At the DFT (PBEsol) level, trigonal BeCdHgSe₃ (P3m1) (+1% biaxial strain in the (0001) plane) (remark: doubtful: the gap is so narrow that the bands may be inverted) shows a CBM effective mass of 0.04 m₀.
At the DFT (PBEsol) level, monoclinic ordered Ge₀.₂Si₀.₈C (Cm) (remark: doubtful) shows a CBM effective mass of 0.29 m₀.